Computed values

| formula | symmetry | functional | refractive index anisotropy (Δn) | index of refraction (n) |
|---|---|---|---|---|
| BeGaAsTe | P3m1, No. 156 | r²SCAN, of the electrons alone, at long wavelengths | 0.003 | 2.986 |